DFT results

The ligand transfer F* + SiHCl(CH3)2 → Cl* + SiHF(CH3)2, which hands Cl to a top Pb atom (originally bonded to 7 F) on β-PbF2(111) (1.35 nm² cell) was studied in r2SCAN+rVV10, where its q_Bader(Pb, reacting atom) at the TS equals 1.58 e, its q_Bader(F, reacting atom) at the TS equals -0.89 e, its q_Bader(Si, reacting atom) at the TS equals 2.96 e and its q_Bader(Cl, reacting atom) at the TS equals -0.75 e.